r²SCAN+rVV10 shifted to the HSE06 gap gives IrRb3O2 [Pnnm] a theoretical absorption onset energy minus bandgap of 0.06 eV, a direct absorption onset at α = 10 μm⁻¹ of 3.41 eV, an absorption coefficient at 589 nm from direct transitions of 0.00 per μm and an ideal solar cell efficiency for a 0.5 μm thick absorber with direct absorption only of 7.3 %.
r²SCAN+rVV10 predicts that Y6Sb2As3Te [C2/m] has an As 4s-band center vs. EF (occupied states) of -11.11 eV, an As 4p electron count per atom (filled states) of 4.0, an As 4p-band center vs. EF (occupied states) of -3.03 eV, a Te 5s electron count per atom (filled states) of 1.6, a Te 5s-band center vs. EF (occupied states) of -12.40 eV and a Te 5p electron count per atom (filled states) of 4.6.
HSE06 hybrid DFT predicts that TaCuO3F [P-1] has a maximum absolute site-projected moment within Cu spheres of 0.77 μB and a maximum absolute site-projected moment within O spheres of 0.11 μB.
r2SCAN meta-GGA gives AlZn5Ti2 [Pbam] a CIE L* of 74, a color coordinate a* of -2, a CIELAB b* of 8 and a CIELAB chroma C* of 8.
HSE06 hybrid DFT gives Cs2LiTlBi2 [Ibam] a theoretical electronic band gap of 0.12 eV.
r2SCAN meta-GGA predicts that InIr3Sc4 [P4/mmm] has a λ_dip (reflectance) of 500 nm and a dip reflectance of 31 %.
r²SCAN shifted to the HSE06 gap gives EuTmCuS3 [Cmcm] (remark: 4f levels left out) a theoretical absorption onset energy minus bandgap of 0.06 eV, a direct absorption onset at α = 10 μm⁻¹ of 1.66 eV, an absorption coefficient at 589 nm from direct transitions of 9.4 per μm and an ideal solar cell efficiency for a 0.5 μm thick absorber with direct absorption only of 29.6 %.
r2SCAN meta-GGA predicts that Sc2ZrN [Immm] has an unscreened plasma energy of the conduction electrons of 3.41 eV, a smallest principal Drude plasma energy ħω_p of 2.73 eV, a lowest plasmon excitation energy of 13.28 eV, a plasmonic quality factor −ε1/ε2 at 633 nm of 0.02, a solar absorptance of an opaque sample of 47 % and a T_vis of a 10 nm film of 32 %.